HISS run on Cs2 H4 Pd1 in No. 139 finished: elastic constant C44 = 5.21 GPa, Poisson's ratio (Voigt–Reuss–Hill average) = 0.314, polycrystalline longitudinal elastic wave velocity vl = 2.332 km/s, transverse sound velocity vt of the polycrystalline aggregate = 1.214 km/s, ΘD (elastic) = 138.7 K
MACE-MPA-0 (machine-learned potential) run on Fe1 Ni1 Si2 Zr1 in No. 119 finished: elastic constant C44 = 104.0 GPa, Poisson's ratio (Voigt–Reuss–Hill average) = 0.275, polycrystalline longitudinal elastic wave velocity vl = 6.710 km/s, transverse sound velocity vt of the polycrystalline aggregate = 3.740 km/s, ΘD (elastic) = 516.6 K
PET-OMat-S (machine-learned potential) run on Cu2Sb-type manganese aluminum germanide in No. 129 finished: elastic constant C44 = 59.88 GPa, Poisson's ratio (Voigt–Reuss–Hill average) = 0.283, polycrystalline longitudinal elastic wave velocity vl = 5.909 km/s, transverse sound velocity vt of the polycrystalline aggregate = 3.252 km/s, ΘD (elastic) = 438.9 K
GGA-PBEsol run on In1 K1 Te2 in No. 140 finished: elastic constant C44 = 9.98 GPa, Poisson's ratio (Voigt–Reuss–Hill average) = 0.247, polycrystalline longitudinal elastic wave velocity vl = 2.616 km/s, transverse sound velocity vt of the polycrystalline aggregate = 1.516 km/s, ΘD (elastic) = 155.7 K
MACE-MPA-0 (machine-learned potential) run on Cu4 Pd1 Pt5 in No. 123 finished: elastic constant C44 = 90.36 GPa, Poisson's ratio (Voigt–Reuss–Hill average) = 0.339, polycrystalline longitudinal elastic wave velocity vl = 4.100 km/s, transverse sound velocity vt of the polycrystalline aggregate = 2.023 km/s, ΘD (elastic) = 279.5 K
PET-MAD-S 1.6 (machine-learned potential) run on Ga1 In1 Sc1 Zr1 in No. 99 finished: elastic constant C44 = 56.74 GPa, Poisson's ratio (Voigt–Reuss–Hill average) = 0.286, polycrystalline longitudinal elastic wave velocity vl = 4.509 km/s, transverse sound velocity vt of the polycrystalline aggregate = 2.468 km/s, ΘD (elastic) = 300.3 K
PET-OMAD-S (machine-learned potential) run on In1 Pd1 Ti1 in No. 194 finished: elastic constant C44 = 26.86 GPa, Poisson's ratio (Voigt–Reuss–Hill average) = 0.357, polycrystalline longitudinal elastic wave velocity vl = 4.676 km/s, transverse sound velocity vt of the polycrystalline aggregate = 2.207 km/s, ΘD (elastic) = 288.5 K
PET-OMAD-S (machine-learned potential) run on La2 Mg1 Pt2 in No. 127 finished: elastic constant C44 = 25.29 GPa, highest zone-center phonon frequency of the computed cell = 187.2 cm-1, Poisson's ratio (Voigt–Reuss–Hill average) = 0.399, polycrystalline longitudinal elastic wave velocity vl = 3.148 km/s, transverse sound velocity vt of the polycrystalline aggregate = 1.292 km/s, ΘD (elastic) = 150.6 K